Simulation summary

| Compound | Space group | Case | Functional | Result |
|---|---|---|---|---|
| 4H-silicon carbide | - | Cl-O pair (Cl_C–O_i), 4H polytype, charge 0, spin 1/2, on the quasi-cubic site of C, about Cs symmetry, nucleus: Cl with 2 Si at 2.10 to 2.21 Å and 1 O at 2.29 Å, part of the defect, 2.21 Å from the atom with the most spin | PBEsol on HSE06 geometries | eQV_zz/h for ³⁵Cl -28.0 MHz; ∫(ρ↑ − ρ↓) dV over the atom's Voronoi cell 0.020 electrons |
| wurtzite AlN | P63mc | Cl on N's site, charge +1, spin 1/2, about Cs symmetry, nucleus: Cl with 4 Al at 2.28 to 2.46 Å, part of the defect, 2.46 Å from the atom with the most spin | HSE06 hybrid DFT | eQV_zz/h for ³⁵Cl 5.21 MHz; asymmetry parameter of the electric-field-gradient (EFG) tensor 0.69; ∫(ρ↑ − ρ↓) dV over the atom's Voronoi cell 0.001 electrons |